First-principles data

alpha-quartz SiO2 (P3_221), H_i, charge 0, spin 1/2, about C2 symmetry, nucleus: Si with 4 O at 1.61 to 1.62 Å, 2.47 Å from the atom with the most spin, mean of 2 alike; PBEsol on HSE06 geometries (remark: this charge is never the stable one; the isotropic part lacks core polarization); isotropic ²⁹Si hyperfine coupling a 3.73 MHz; axial ²⁹Si hyperfine coupling b (A∥ = a + 2b) -0.66 MHz
diamond cubic Si, Sn_Si–In_Si pair, charge 0, spin 1/2, about C3v symmetry, nucleus: Si with 3 Si at 2.33 to 2.35 Å and 1 In at 2.51 Å, 4.14 Å from the atom with the most spin, mean of 3 alike; DD-PBE0 on HSE06 geometries (remark: the isotropic part lacks core polarization); isotropic ²⁹Si hyperfine coupling a -0.13 MHz; axial ²⁹Si hyperfine coupling b (A∥ = a + 2b) -3.69 MHz